1. manganese telluride (MnTe<sub>2</sub>) in Cmce: SOGGA11 optical reflectivity at a wavelength of 589 nm 50.07 %, n at 589 nm 2.725, Im(ñ) at 589 nm 2.821, n at 193 nm 1.897, Im(ñ) at 193 nm 1.495
2. TaCrIr<sub>6</sub> intermetallic in P4/mmm: GGA-PBEsol optical reflectivity at a wavelength of 589 nm 63.36 %, Im(ñ) at 589 nm 4.345, n at 193 nm 1.040, Im(ñ) at 193 nm 2.340
3. YbFCl in P4/nmm: HSE06+BSE optical reflectivity at a wavelength of 589 nm 9.328 %, n at 589 nm 1.879
4. BaRhIrSn2 in P4/nmm: MS-B86bl optical reflectivity at a wavelength of 589 nm 56.17 %, n at 589 nm 2.367, Im(ñ) at 589 nm 3.204, n at 193 nm 1.863, Im(ñ) at 193 nm 1.707
5. Au<sub>3</sub>AgIn<sub>5</sub> intermetallic in I-4m2: GGA-PBEsol optical reflectivity at a wavelength of 589 nm 71.21 %, n at 589 nm 2.128, Im(ñ) at 589 nm 4.448, Im(ñ) at 193 nm 1.573
6. V<sub>4</sub>Mo<sub>3</sub>Fe intermetallic in P4/mmm: GGA-PBEsol (remark: doubtful) optical reflectivity at a wavelength of 589 nm 57.41 %, n at 589 nm 3.247, Im(ñ) at 589 nm 3.530, n at 193 nm 0.752, Im(ñ) at 193 nm 2.435
7. Sc<sub>2</sub>MnTeO<sub>8</sub> in Cmmm, no spin: GGA-PBEsol (remark: doubtful: two programs disagree under PBEsol) optical reflectivity at a wavelength of 589 nm 35.95 %, n at 589 nm 2.895, Im(ñ) at 589 nm 1.706, n at 193 nm 1.919
8. titanium molybdenum tantalum carbide (TiMoTaC<sub>3</sub>) in C2/m: TPSS optical reflectivity at a wavelength of 589 nm 40.72 %, n at 589 nm 2.772, Im(ñ) at 589 nm 2.116, n at 193 nm 1.881, Im(ñ) at 193 nm 2.400
9. La<sub>5</sub>As<sub>4</sub>Bi in I4/mmm, -1% uniaxial strain along [110]: GGA-PBEsol optical reflectivity at a wavelength of 589 nm 35.05 %, n at 589 nm 3.127, Im(ñ) at 589 nm 1.492, n at 193 nm 1.298, Im(ñ) at 193 nm 2.288
10. Hf2Fe2Ir2InGa in P-4m2: GGA-PBEsol optical reflectivity at a wavelength of 589 nm 54.31 %, n at 589 nm 4.270, Im(ñ) at 589 nm 3.099, n at 193 nm 1.786, Im(ñ) at 193 nm 2.372
11. Ge<sub>3</sub>Si<sub>3</sub>C<sub>4</sub> in Imm2: r²SCAN optical reflectivity at a wavelength of 589 nm 18.58 %, n at 589 nm 2.452, Im(ñ) at 589 nm 0.360, n at 193 nm 2.891, Im(ñ) at 193 nm 2.648
12. Cs<sub>5</sub>AuO<sub>2</sub>Se in P4/mmm: HSE optical reflectivity at a wavelength of 589 nm 9.966 %, n at 589 nm 1.923, Im(ñ) at 589 nm 0.000, n at 193 nm 1.540, Im(ñ) at 193 nm 0.540
13. Mg<sub>6</sub>Rh<sub>2</sub>Pt intermetallic in P-3m1: r²SCAN optical reflectivity at a wavelength of 589 nm 55.31 %, n at 589 nm 2.211, Im(ñ) at 589 nm 3.079, Im(ñ) at 193 nm 1.626
14. AlB2-type NbB<sub>2</sub> in P6/mmm, +4.5% shear strain between [11-20] and [0001]: GGA-PBEsol optical reflectivity at a wavelength of 589 nm 66.85 %, n at 589 nm 2.038, Im(ñ) at 589 nm 3.920, n at 193 nm 2.453, Im(ñ) at 193 nm 2.074
15. Mn<sub>5</sub>Ni intermetallic in P6<sub>3</sub>/mmc: r²SCAN (remark: doubtful) optical reflectivity at a wavelength of 589 nm 63.63 %, n at 589 nm 3.667, Im(ñ) at 589 nm 4.307, n at 193 nm 1.047, Im(ñ) at 193 nm 2.555
16. Cr<sub>3</sub>FeAl<sub>4</sub> intermetallic in P4/mmm: GGA-PBEsol (remark: not the ground state) optical reflectivity at a wavelength of 589 nm 51.50 %, n at 589 nm 3.132, Im(ñ) at 589 nm 2.959, n at 193 nm 2.679, Im(ñ) at 193 nm 2.143
17. WNi3AlGa in P4mm: GGA-PBEsol optical reflectivity at a wavelength of 589 nm 49.18 %, n at 589 nm 3.253, Im(ñ) at 589 nm 2.742, n at 193 nm 1.804, Im(ñ) at 193 nm 2.656
18. Ta<sub>2</sub>Ni<sub>7</sub> intermetallic in C2/m: MGGAC optical reflectivity at a wavelength of 589 nm 59.83 %, n at 589 nm 3.317, Im(ñ) at 589 nm 3.793, n at 193 nm 0.980, Im(ñ) at 193 nm 2.246
19. Ba1 Ga1 O8 P2 in C2/m: GGA-PBEsol optical reflectivity at a wavelength of 589 nm 3.776 %, n at 589 nm 1.452, Im(ñ) at 589 nm 0.154, n at 193 nm 2.105, Im(ñ) at 193 nm 0.084
20. β-PbO in Pbcm: HSE06+BSE optical reflectivity at a wavelength of 589 nm 24.40 %, n at 589 nm 2.952 [measured: refractive index 2.61 (massicot, at 589 nm)]
21. TiP-type HfAs in P63/mmc, +3% biaxial strain in the (0001) plane, other dimensions held: GGA-PBEsol optical reflectivity at a wavelength of 589 nm 46.88 %, n at 589 nm 2.696, Im(ñ) at 589 nm 2.577, n at 193 nm 1.757, Im(ñ) at 193 nm 2.460
22. SiC in P3m1, +2.25% shear strain between [11-20] and [0001]: HSE06+BSE optical reflectivity at a wavelength of 589 nm 21.63 %, n at 589 nm 2.739 [measured: unstrained SiC (4H, P63mc): refractive index 2.64 (at 600 nm)]
23. AgSc<sub>2</sub>CSn in P4/mmm: r2SCAN-L optical reflectivity at a wavelength of 589 nm 47.12 %, n at 589 nm 3.015, Im(ñ) at 589 nm 2.586, n at 193 nm 1.480, Im(ñ) at 193 nm 1.889
24. Sn<sub>2</sub>STe in P4/mmm: LDA optical reflectivity at a wavelength of 589 nm 70.77 %, n at 589 nm 4.046, Im(ñ) at 589 nm 5.468, n at 193 nm 1.271, Im(ñ) at 193 nm 1.825
25. Sr<sub>2</sub>HfAsO<sub>6</sub> in P2<sub>1</sub>/c: GGA-PBEsol optical reflectivity at a wavelength of 589 nm 11.56 %, n at 589 nm 2.030, Im(ñ) at 589 nm 0.019, n at 193 nm 2.685, Im(ñ) at 193 nm 1.260
26. SnZrO3 in Amm2: HSE06+BSE optical reflectivity at a wavelength of 589 nm 20.40 %, n at 589 nm 2.647
27. Au9ZnGa2 in P4/mmm: LDA optical reflectivity at a wavelength of 589 nm 63.68 %, n at 589 nm 1.626, Im(ñ) at 589 nm 3.318, n at 193 nm 1.623, Im(ñ) at 193 nm 1.690
28. NbCo intermetallic in P2/m: BEEF-vdW optical reflectivity at a wavelength of 589 nm 61.79 %, n at 589 nm 3.537, Im(ñ) at 589 nm 4.056, n at 193 nm 0.850, Im(ñ) at 193 nm 2.543
29. copper cadmium tin selenide (Cu<sub>2</sub>CdSnSe<sub>4</sub>) in Pmm2: r²SCAN optical reflectivity at a wavelength of 589 nm 24.17 %, n at 589 nm 2.647, Im(ñ) at 589 nm 0.814, n at 193 nm 2.160, Im(ñ) at 193 nm 1.833
30. Ag<sub>2</sub>HgPbS<sub>2</sub>Te<sub>2</sub> in Aem2: GGA-PBEsol optical reflectivity at a wavelength of 589 nm 30.76 %, Im(ñ) at 589 nm 1.269, n at 193 nm 1.548, Im(ñ) at 193 nm 1.883
31. Ag<sub>6</sub>InSn intermetallic in P-6m2: LDA optical reflectivity at a wavelength of 589 nm 76.56 %, n at 589 nm 1.340, Im(ñ) at 589 nm 4.170, n at 193 nm 1.019, Im(ñ) at 193 nm 1.467
32. TiAu<sub>3</sub> intermetallic in Pmmn: vdW-DF-cx optical reflectivity at a wavelength of 589 nm 45.93 %, n at 589 nm 3.337, Im(ñ) at 589 nm 2.424, n at 193 nm 1.138, Im(ñ) at 193 nm 1.994